Simulation summary

[HSE06] keatite (SiO2), +3.6% [001]/[110] shear strain: calculated band gap = 7.48 eV; vs measured: unstrained SiO2 (phase not stated): band gap 9.0 eV (indirect)